Ru₂Co₅Ni (I4/mmm) by DFT (LDA) → magnetization M 0.6 Bohr magnetons per atom
TiNbO₄ (I-4m2), +6.75% shear strain between [100] and [001] by SCAN → magnetization M 0.1 Bohr magnetons per atom